substitutional Bi on the Ge site at the NiGe(101)/Ge(111) interface, sheet concentration of 1.79×10¹⁴ atoms/cm² by HSE06 hybrid DFT (remark: an idealized interface; the same calculation in r2SCAN failed its lab check) => energy on the substitutional site in the interior of Ge relative to the main interface site 1.39 eV, site energy when replacing a host atom in the third germanium atomic layer, with the main interface site taken as zero 0.95 eV, energy on the Ge site in the first atomic layer of NiGe relative to the main interface site 0.00 eV, E_rel (Ge site, NiGe interior, main interface site = 0) 0.95 eV
amorphous HfZnO3–GaN interface by dielectric-dependent PBE0 (remark: a learned potential made the glass) => calculated E_g,ins 5.010 eV